Simulation summary

Task: estimate the r2SCAN+U result for Ag7NiF12 (No. 148).
Answer: averaged Ag self-IFC 120 N/m, averaged Ni self-IFC 237 N/m and averaged F self-IFC 69 N/m

Q: What does r2SCAN+rVV10 give for EuPSe3 (No. 14)?
A: The averaged Eu self-IFC is 63 N/m, the averaged P self-IFC is 294 N/m and the averaged Se self-IFC is 114 N/m.